DFT results

Crystal & Symmetry & Case & Functional & Remark & Result & expt. \\
\hline
tetragonal Hf5SnSb2 & I4/mcm & (101) surface, film thickness 5.0 Å & r²SCAN & - & work function 4.3 eV & - \\
rhombohedral ordered Mg0.8Cd0.2Te & R3m & - & PET-MAD-S 1.6 (machine-learned potential) & - & bulk modulus 36 GPa & - \\
In2Ga3P2Sb3 & Cm & (010) surface, 8.5 Å film & HSE06 & - & ionization energy 5.2 eV & - \\
rhombohedral Ti4CrN5 & R-3m & - & GGA-PBEsol & - & formation energy -1.6 eV per atom & - \\
cubic VCo3 & Pm-3m & Sb atom occupying a Co lattice site, 1 in every 24 substituted & r²SCAN & - & density of states within about 0.4 eV of the Fermi level 0.795 states/eV per atom & - \\
trigonal Ta5WAl2C4 & P-3m1 & neutral vacant Ta site (site 3 of 3), 48-atom host supercell, chemical potentials taken from the elemental phases & r2SCAN+SOC & - & formation energy 4.5 eV & - \\
rhombohedral barium hexafluorostannate & R-3m & - & GGA-PBEsol & - & calculated band gap 5.1 eV & - \\
trigonal SrRh2P2 & P3_221 & neutral Rh self-interstitial, 30-atom host supercell & r²SCAN & - & calculated gap between filled and empty levels 0.000 eV & - \\
willemite-II silicon nitride & - & neutral vacant N site, supercell size: 28 atoms, chemical potential limit: N-rich & r2SCAN+D3(BJ) & doubtful: it includes the strain energy of another functional's geometry & formation energy 5.9 eV & - \\
tetragonal Ni8B3C & P422 & - & PET-OMat-S (machine-learned potential) & - & formation energy -0.1 eV per atom & - \\
monoclinic NbW4S10 & Cm & - & r2SCAN+D3(BJ) & - & density of states within about 0.4 eV of the Fermi level 0.222 states/eV per atom & - \\
triclinic HfSnS2SeTe & P1 & - & OFR2 & - & density of states within about 0.4 eV of the Fermi level 0.232 states/eV per atom & - \\
cubic perovskite strontium ferrate(IV) & Pm-3m & - & LDA & - & density of states within about 0.4 eV of the Fermi level 0.247 states/eV per atom; spin polarisation near the Fermi level -31.04 %; largest spin moment on one atom 2.623 μB & ordered moment 2.7 μB (cubic perovskite, for Fe, spiral order, near-stoichiometric oxygen) \\
orthorhombic La2Te3MoO12 & Pnma & Sb atom occupying a Te lattice site (6-fold site), 1 in every 12 substituted & GGA-PBEsol & - & substitution energy 0.4 eV & - \\
CsCl-type RhZn & - & - & BLYP & - & density of states within about 0.2 eV of the Fermi level 0.639 states/eV per atom; mean Fermi velocity 5.523 10⁵ m/s & - \\
orthorhombic Hf3ZrP3O & Imma & - & GGA-PBEsol & - & formation energy -1.5 eV per atom & - \\
tetragonal Cs2KInBr4 & I4/mmm & - & GGA-PBEsol & - & bulk modulus 15 GPa & - \\
rhombohedral strontium digermanide & R-3m & neutral vacant Ge site (site 1 of 2), supercell size: 24 atoms, chemical potential limit: Ge-rich & SG4 & doubtful & formation energy 2.0 eV & - \\
orthorhombic AuCu5 & Cmmm & - & WC & - & density of states within about 0.2 eV of the Fermi level 0.299 states/eV per atom & - \\
Cs3BAs2 & C2/c & (110) surface, 13.5 Å film & PET-MAD-S 1.6 (machine-learned potential) & - & surface energy 0.2 J/m² & - \\
tetragonal Hf5RuZn4 & P4/mmm & - & HSE06 & doubtful: it includes the strain energy of another functional's geometry & formation energy -0.4 eV per atom & - \\
monoclinic SrIrZnO5 & C2/c & neutral vacant Zn site, 32-atom host supercell, chemical potentials taken from the elemental phases & r2SCAN+D3(BJ) & doubtful: it includes the strain energy of another functional's geometry & formation energy 4.4 eV & - \\
LiFePb2O6 & R3 & - & r²SCAN & doubtful: the run may have ended in a false, metastable or unconverged electronic or spin state & calculated band gap 0.0 eV & - \\
La6NbO12 & R-3 & - & MACE-MPA-0 (machine-learned potential) & - & bulk modulus 109 GPa & - \\
rocksalt tin selenide & Fm-3m & P atom occupying a Sn lattice site, 1 in every 16 substituted & r²SCAN & doubtful & substitution energy 1.8 eV & - \\
calcium triphosphide & - & slab cut parallel to the (110) plane, ~11 Å thick, outermost P replaced by As & GGA-PBEsol & - & density of states within about 0.2 eV of the Fermi level 0.425 states/eV per atom & - \\
gamma-cesium lead chloride & - & Al atom occupying a Pb lattice site, Al doping level: 25% & r²SCAN & doubtful & net spin moment of the cell 0.333 μB; largest spin moment on one atom 0.060 μB & - \\
Ta4AlC3 MAX phase & - & - & MVS & - & density of states within about 0.4 eV of the Fermi level 0.307 states/eV per atom & - \\
monoclinic La2Ir2Pt4Zn & C2/m & - & r²SCAN & - & formation energy -0.7 eV per atom & - \\
monoclinic Ge2PtS2Te2 & C2/m & ultrathin sheet, 1-layer & r²SCAN & - & electron affinity 4.8 eV & - \\
trigonal ordered In0.5Al0.5P0.25As0.75 & P3m1 & neutral antisite P on the In sublattice (site 2 of 2), 32-atom host supercell & evGW0@r2SCAN & - & calculated widest gap near the Fermi level 0.328 eV; calculated gap between filled and empty levels 0.328 eV & - \\
MnPdP & P31m & neutral P vacancy (3-fold site), 27-atom cell, from the pure elements & BLYP & doubtful: it includes the strain energy of another functional's geometry & formation energy 1.3 eV & - \\